First-principles data

Eu<sub>6</sub>TeO<sub>12</sub> [No. 148]
functional: r2SCAN meta-GGA
maximum local moment m<sub>max</sub>: 5.95 Bohr magnetons
magnetization: 1.53 T
energy of the lowest non-ferromagnetic order relative to the ferromagnetic state: 7 meV per magnetic atom

CsInW2O8 [P-3m1]
functional: r2SCAN meta-GGA
magnetization M: 0.00 μ_B/atom

Zr<sub>3</sub>Sc<sub>7</sub>Cs<sub>3</sub>S<sub>15</sub> [No. 8]
functional: r2SCAN meta-GGA
cell volume per atom: 24.5 A^3/atom

MnTh<sub>3</sub>Si<sub>5</sub> [No. 189], neutral manganese vacancy, Mn-rich
functional: r2SCAN meta-GGA
E<sub>f</sub>: 0.41 eV

PtCa<sub>8</sub>Ge<sub>15</sub>O<sub>40</sub> [No. 8], gap: own, wavelength: 589, thickness: 500
functional: r2SCAN with independent particles and r2SCANh's gap, at 589 nm
refractive index n at 589 nm (below the direct band gap): 1.95
Δn at 589 nm (for hν < direct E<sub>g</sub>): 0.106

Ta<sub>3</sub>C<sub>2</sub>N [No. 71]
functional: r2SCAN meta-GGA
shear modulus of elasticity: 200 GPa
tensile modulus: 501 GPa

Ba<sub>2</sub>P<sub>2</sub>S<sub>6</sub> (barium hexathiohypodiphosphate) [No. 14]
functional: r2SCAN+rVV10
B<sub>0</sub>: 29 GPa

Al<sub>3</sub>YC<sub>3</sub> [No. 186]
functional: r2SCAN meta-GGA
theoretical band-gap energy: 0.97 eV

(001) Cu<sub>3</sub>Ni<sub>5</sub>W surface [No. 59]
functional: RPBE
E<sub>ad</sub> of H using RPBE: -0.18 eV
energy of adsorption of OH (GGA-RPBE): -0.10 eV
relative adsorption energy E<sub>ad</sub>(H) − E<sub>ad</sub>(OH) at the RPBE level: -0.08 eV

GdScS3 [Pnma]
functional: r2SCAN meta-GGA
shear modulus of elasticity: 39 GPa
tensile modulus: 100 GPa

ZnSnP<sub>2</sub> (zinc tin phosphide) [No. 160]
functional: r2SCAN+rVV10
cell volume per atom: 22.4 A^3/atom

V<sub>2</sub>La<sub>2</sub>BaO<sub>7</sub> [No. 139]
functional: r2SCAN meta-GGA
B<sub>0</sub>: 165 GPa

V<sub>2</sub>Al<sub>2</sub>O<sub>7</sub> [No. 15]
functional: HSE06 hybrid DFT
enthalpy of formation: -2.78 eV per atom

In<sub>11</sub>Ni<sub>9</sub>RbCs [No. 160]
functional: r2SCAN+rVV10
shear modulus of elasticity: 24 GPa
tensile modulus: 60 GPa

BeCN2 [Cmc21]
functional: r2SCAN meta-GGA
B<sub>0</sub>: 201 GPa

InTa [No. 129]
functional: r2SCAN meta-GGA
enthalpy of formation: 0.22 eV per atom

BiMgBaI [No. 164]
functional: optB88-vdW
cell volume per atom: 40.2 A^3/atom

Cs<sub>3</sub>GeTe<sub>3</sub> [No. 15]
functional: r2SCAN+rVV10
density: 4.65 g/cm3
decomposition energy ΔE<sub>d</sub> (compound minus competing phases): -66 meV/atom
cohesive energy E<sub>c</sub>: 3.00 eV per atom

Cs2HgSnS4 [P21/c]
functional: HSE06 hybrid DFT
theoretical minimum direct band gap: 3.07 eV

ZrMnSi [P4/nmm]
functional: r2SCAN meta-GGA
shear modulus of elasticity: 91 GPa
tensile modulus: 221 GPa

Zn<sub>2</sub>Ge<sub>2</sub>AsP<sub>3</sub> [No. 5]
functional: DD-RSH-CAM with spin-orbit coupling
theoretical DD-RSH-CAM minimum direct gap minus fundamental gap: 0.13 eV

Ga<sub>2</sub>Ru [No. 70]
functional: HSE06 hybrid DFT
cell volume per atom: 13.9 A^3/atom

PrBr<sub>2</sub>Cl [No. 11]
functional: r2SCAN+rVV10
energy separation to the next conduction band at the CBM: 0.28 eV
minimum splitting between the top two valence bands near the VBM: 0.06 eV
hole effective mass in the lightest direction: 1.74 m0
highest hole effective mass in any crystal direction: 5.37 m0
depth of the highest opposite-spin valence state below the valence band maximum: 0.00 eV
energy separation between the highest and second-highest valence bands at the VBM k-point: 0.49 eV

Na2Y3AgTe6 [C2/m]
functional: HSE06 hybrid DFT
theoretical band-gap energy: 1.77 eV